Simulation summary

At the hybrid DFT (HSE06) level, the Al–vacancy complex (Al_Si–V_N) in β-trisilicon tetranitride in No. 176 (charge -1, spin 1/2, on the N site with 3 Si at a mean 1.73 Å, about Cs symmetry, nucleus: N with 3 Si at 1.73 to 1.76 Å, 3.6 Å from the atom with the most spin, mean of 2 alike) shows an a_iso(¹⁴N) of 8.73 MHz, a ¹⁴N dipolar HFCC A_dip (A∥ = A_iso + 2A_dip) of 0.80 MHz, a CQ(¹⁴N) of -2.36 MHz, a nuclear quadrupole coupling asymmetry η of 0.18, a Voronoi spin population of the atom of 0.015 electrons and a s-projected spin magnetization within the atom's PAW sphere of 0.003 electrons.